Simulation summary

Within DFT (r2SCAN), an ordered alloy with Al substituting for 1 of 8 Ga atoms in GaAs [F-43m, no. 216] (neutral Ga7AlAs8 supercell, space group F-43m, (111)[11-2] shear, all other stress components relaxed) is found to have an interatomic distance of the most elongated Ga-As neighbor pair at 0% applied shear strain of 2.457 Å, an interatomic distance of the most elongated Ga-As neighbor pair at 1.4% applied shear strain of 2.457 Å, an interatomic distance of the most elongated Ga-As neighbor pair at 3.5% applied shear strain of 2.459 Å, an interatomic distance of the most elongated Ga-As neighbor pair at 7% applied shear strain of 2.463 Å, an interatomic distance of the most elongated Ga-As neighbor pair at 10.5% applied shear strain of 2.468 Å and an interatomic distance of the most elongated Ga-As neighbor pair at 14% applied shear strain of 2.477 Å.